We ran SOGGA on Au₄CoCuSn₈ in P-1 (remark: doubtful: it includes the strain energy of another functional's geometry) and found that its alloy formation enthalpy from the C2/m parent compounds CoAu₂Sn₄ and CuAu₂Sn₄ is -1.940 meV/atom.